DFT results

Crystal  Space group  Method  Mean atomic volume [Å3/atom]
CHfLa  Pmmn  GGA-PBEsol  20.9
O8TiZr3  I-42m  GGA-PBEsol  10.9
CaCdSe2  R-3m  r²SCAN  24.6
V5Co  P4/mmm  GGA-PBEsol  12.4